Formula	Space group	System	Functional	Remark	Formation energy [eV/atom]
trigonal lithium palladium iodide Li₂PdI₆	P3̄1m, no. 162	two-dimensional crystal, 1 layer thick	rVV10	-	-0.9
trigonal V₈Al₄CN₃	P3̄m1, no. 164	-	DFT (LDA)	doubtful: it includes the strain energy of another functional's geometry	-0.9
monoclinic barium tungsten oxide Ba₃WO₆	C2/m, no. 12	-	MS-PBEl	doubtful: it includes the strain energy of another functional's geometry	-2.6
monoclinic LuScCl₄Br₂	C2, no. 5	-	optB88-vdW	-	-2.6
monoclinic Sn₂Pb₃Se₅S	C2/m, no. 12	-	MS-PBEl	doubtful: it includes the strain energy of another functional's geometry	-0.4
monoclinic Rb₂Be₈AsP₅	P2/m, no. 10	-	PET-MAD-S 1.6 (machine-learned potential)	-	-0.4
tetragonal lithium silver aluminum selenide LiAgAl₂Se₄	I4̄, no. 82	-	DFT (PBEsol)	-	-0.8
orthorhombic intermetallic FePd₂Mn₃Ni₉	Imm2, no. 44	-	PET-OMat-S (machine-learned potential)	-	0.0
tetragonal intermetallic BaIn₄Bi₂	P4₂/mnm, no. 136	-	hybrid DFT (HSE06)	doubtful: it includes the strain energy of another functional's geometry	-0.3
tetragonal intermetallic Pt₃CuAl₂	P4/mmm, no. 123	-	DFT (PBEsol)	-	-0.8
monoclinic intermetallic Sr₃YPd₄	Cm, no. 8	-	MS0	doubtful: it includes the strain energy of another functional's geometry	-0.6
tetragonal scandium manganese germanide Sc₂MnGe₂	P4/mbm, no. 127	-	r2SCAN+rVV10	not the ground state; doubtful: it includes the strain energy of another functional's geometry	-0.8